CsH2I (Pmmn, #59), S_I, 1 in 8 by HSEsol -> calculated widest gap in the density of states around EF 2.881 eV, calculated energy separation between the highest filled and lowest empty states 1.783 eV, cell spin magnetic moment 1 μ_B, maximum spin magnetic moment on a single atom 0.505 μ_B
ordered Ga0.5In0.5As (Pmc21, #26), (110) slab, 10.7 Å film by LAK -> calculated minimum vertical band gap 1.267 eV; vs experiment: Ga0.5In0.5As (alloy, F-43m): band gap 0.72 eV (polycrystal, 300 K, direct, n = 5e16 to 2.5e18 cm-3, photoconductivity)
Co2PdNi5 (R3m), (11-20) surface, 5.0 Å film by DFT-r2SCAN -> workfunction 4.45 eV
Mg4Pd3In (P4/mmm, #123) by DFT (LDA) -> electronic density of states near the Fermi level (within about 0.4 eV) 0.334 states/eV per atom
Mg5PdZn2 (Fmmm, #69) by DFT-r2SCAN -> electronic density of states near the Fermi level (within about 0.4 eV) 0.292 states/eV per atom
ZrGaSe (P4/nmm, #129), P_Se, 1 in 8 by DFT-PBEsol -> electronic density of states near the Fermi level (within about 0.4 eV) 0.436 states/eV per atom
ordered Si0.5Ge0.25Sn0.25 (Fmm2, #42), (100) slab, 12.1 Å film, hydrogen-capped by DFT-PBEsol -> calculated Eg 0.52 eV
Mg3V2O8 (R-3m, #166), P_O (3-fold site), 1 in 32 by DFT (LDA) -> cell spin magnetic moment 1 μ_B, maximum spin magnetic moment on a single atom 0.588 μ_B
CuC2N3 (Cmcm), Sn substituting for Cu, 1 in 6 by r²SCAN+D3(BJ) (remark: doubtful) -> cell spin magnetic moment 0.125 μ_B, maximum spin magnetic moment on a single atom 0.018 μ_B
Ti4SnN2O (Amm2, #38) by OFR2 -> calculated Eg 0.00 eV
Ti4Au4Al3Tl (P-43m, #215) by DFT-HSE06 -> density 9.150 g/cc, avg. NN distance rNN 2.619 angstrom, a 6.123 angstrom, average distance from Al to its 4 nearest neighbors 2.620 angstrom, average distance from Tl to its 4 nearest neighbors 2.750 angstrom
Cd2HgSeTe2 (Cmc21, #36), (010) slab, 7.8 Å film by HSE12 -> ionization potential (IP) 5.97 eV
Ba2GeO2Te2 (P21/m, #11), (010) slab, 9.6 Å film by DFT-HSE06 -> electron affinity χ 3.26 eV
AgSbSe (Pnma), (010) surface, 10.7 Å film by DFT (LDA) (remark: doubtful: it includes the strain energy of another functional's geometry) -> specific surface energy 0.48 J/m^2
CdAs2 (Pna21, #33), (110) slab, 9.9 Å film by HISS -> ionization potential (IP) 5.09 eV
ordered Ta2.5Nb1.5CN (P3m1, #156), Hf_Nb (site 1 of 3), 1 in 12 by DFT-PBEsol -> electronic density of states near the Fermi level (within about 0.4 eV) 0.361 states/eV per atom
Pt3O4 (Pm-3n, #223), (111) slab, 8.1 Å film by SOGGA -> workfunction 5.39 eV
La6Sb3As2Te (C2/m, #12), neutral V_La (next to 3 As and 3 Sb), 36-atom cell, from the pure elements by DFT-r2SCAN -> formation enthalpy 5.03 eV
Rb2MnSe2 (Ibam), Cu substituting for Mn, 1 in 6 by HSE03 (remark: not the ground state) -> calculated widest gap in the density of states around EF 1.885 eV, calculated energy separation between the highest filled and lowest empty states 0.445 eV, cell spin magnetic moment 24 μ_B, maximum spin magnetic moment on a single atom 4.456 μ_B
AgAuPdSn (P3m1, #156), (11-20) slab, 9.2 Å film by DFT-PBEsol -> electronic density of states near the Fermi level (within about 0.2 eV) 0.412 states/eV per atom
MnFePtNi (Imm2, #44), Cu_Ni, 1 in 8 by DFT-PBEsol -> electronic density of states near the Fermi level (within about 0.4 eV) 1.275 states/eV per atom, spin polarization around the Fermi energy -0.79 %, cell spin magnetic moment 0.466 μ_B, maximum spin magnetic moment on a single atom 2.786 μ_B
ordered W0.2Mo0.8Se2 (Cm, #8), 2D sheet, 1 layer by optPBE-vdW (remark: doubtful: it includes the strain energy of another functional's geometry) -> heat of formation -0.55 eV atom⁻¹
Zr2Pt2GaBi (I-42d, #122), (110) slab, 8.9 Å film by DFT-HSE06 (remark: doubtful: it includes the strain energy of another functional's geometry) -> specific surface energy 1.70 J/m^2
Pt4AuSn (P21/m), (001) surface, 13.8 Å film by r²SCAN+SOC (remark: doubtful: it includes the strain energy of another functional's geometry) -> specific surface energy 1.08 J/m^2
RhAsS (P213), (001) surface, 5.8 Å film by DFT-HSE06 -> calculated minimum vertical band gap 0.977 eV
Rb2NaScBr6 (I4/m, #87), neutral H_i, 30-atom cell by DFT-HSE06 -> calculated widest gap in the density of states around EF 3.719 eV, calculated energy separation between the highest filled and lowest empty states 3.719 eV, cell spin magnetic moment 1 μ_B, maximum spin magnetic moment on a single atom 0.753 μ_B
ordered Mg3PdAl0.5Ga0.5 (Pmm2, #25) by BEEF-vdW (remark: doubtful: it relaxed to a cell whose proportions differ from the given one's by over 8%) -> calculated Eg 0.00 eV
La2ScAlO6 (R-3) by MACE-MPA-0 (machine-learned potential) -> cell volume per atom 12.2 Å3/atom
Cu3Ag4AuAl (Cm, #8) by DFT-r2SCAN -> electronic density of states near the Fermi level (within about 0.4 eV) 0.283 states/eV per atom, mixing energy relative to Ag4Au4Al and Cu4Ag4Al in the Cm structure -6.163 meV/atom
ZrMoS4 (P-3m1, #164), neutral S_i, 48-atom cell, from the pure elements by DFT (LDA) (remark: doubtful: it includes the strain energy of another functional's geometry) -> formation enthalpy 0.54 eV
1T-SiTe2 (P-3m1, #164) by rev-vdW-DF2 (remark: doubtful) -> electronic density of states near the Fermi level (within about 0.4 eV) 0.425 states/eV per atom
Y4SnPTe2 (P2/m, #10), I_Te (site 1 of 2), 1 in 8 by rMS-RPBEl -> ΔE_sub 1.00 eV